Q: What does DFT-r2SCAN give for TiPt9In2 (space group P4/mmm)?
A: The bulk modulus is 229 GPa.

Q: What does r2SCAN+U+rVV10 give for Rb2VBr6 (space group Immm)?
A: The bulk modulus is 18 GPa.

Q: What does DFT-r2SCAN give for Y5Ru19P12 (space group P-62m)?
A: The bulk modulus is 223 GPa.

Task: estimate the DFT-r2SCAN result for tetragonal GaAg$_4$Mg$_3$ (space group I4/mmm).
Answer: bulk modulus 77 GPa